{"compound": "O4SiTi", "space_group": "Cmmm, orthorhombic", "system": "+1.5% [001] uniaxial strain", "method": "DFT (PBEsol)", "remark": "doubtful", "mean high-frequency relative permittivity": 5.741}